First-principles data

A neutral v$_{\mathrm{In}}$ center in CuInSeS (I2$_1$2$_1$2$_1$) (indium chemical potential at its upper limit) was studied in DFT (r2SCAN), where its formation energy of the unrelaxed defect equals 3.32 eV.
Within r2SCAN+rVV10, the AgTaO(SeO$_3$)$_2$ (110) surface (Cmcm) (terminated by O over half a plane of Ag, Se and 3 O, from the bulk band edges) is found to have a VBM depth below vacuum of 6.12 eV.